pristine Rh(111), surface Rh atom (bonded to 9 Rh, and to Si of the adsorbate; 0.1 Å above the adsorbate-free surface's top heavy atom; one of 2 alike) beside reacted SiH2 (split into SiH (on Rh) and H (on Rh)), coverage 1.01 per nm²
functional: r²SCAN+rVV10
remark: other products may be lower
minimum Rh–Rh bond length: 2.62 Å
max. Rh-Rh bond distance: 2.82 Å
surface–adsorbate Rh–Si bond length: 2.28 Å